Crystal & Symmetry & Functional & Result \\
\hline
LiNdS2 & P4/nmm, No. 129 & r2SCAN meta-GGA & formation energy -1.9 eV per atom \\
LiClO4·H2O & P1 & DD-RSH-CAM & calculated E_gap 12.0 eV \\
BaSnMo2O6 & R3m & r2SCAN meta-GGA & density 6.82 g cm⁻³; energy relative to competing phases 187 meV per atom; E_coh per atom 5.46 eV per atom; density of states at the Fermi level 0.51 per eV per atom \\
F6FeLi & P4_2nm, No. 102 & r²SCAN+U & density 3.20 g cm⁻³; energy relative to competing phases 9 meV per atom \\